Calculated properties

formula; symmetry; system; functional; calculated band gap Eg [eV]
Al5GaN6; -; film, in (10-10) orientation,, ~9 Å slab cut parallel to {11-20} of the hexagonal parent structure, with In occupying the outermost Al sites; HSE06@PBE; 2.09
Sb2SSeTe; P2_1/m, #11; -; DFT (PBEsol); 0.00